Task: estimate the HSE06 result for P on N's site next to P on N's site in wurtzite GaN [P63mc] (charge +1, spin 1/2, about Cs symmetry, nucleus: Ga with 4 N at 1.93 to 1.95 Å, 5.04 Å from the atom with the most spin, mean of 2 alike) (remark: this charge is never the stable one; the isotropic part lacks core polarization).
Answer: ⁶⁹Ga isotropic hyperfine coupling 4.48 MHz and Ga-69 dipolar hyperfine constant A_dip (A∥ = A_iso + 2A_dip) 2.77 MHz